DFT results

compound & symmetry & case & theory & onset of strong absorption (10 per μm) [eV] & reflectance at 589 nm [%] & refractive index at 589 nm & extinction coefficient at 589 nm & refractive index at 193 nm & extinction coefficient at 193 nm \\
\hline
Br4 I2 K2 Ti1 & C2/m & pressure: 3 GPa & DD-r2SCANH & 2.653 & 18.07 & 2.479 & 0.000 & 1.876 & 0.374 \\
Ca3ZnO4 & Amm2 & - & GW (G₀W₀@r2SCAN) & 5.045 & 7.534 & 1.757 & 0.000 & 1.940 & 0.237 \\